compound  symmetry  method  log moment slope with log volume  hydrostatic bulk modulus [GPa]
NbVMn4  F-43m  r2SCAN  2.07  95.7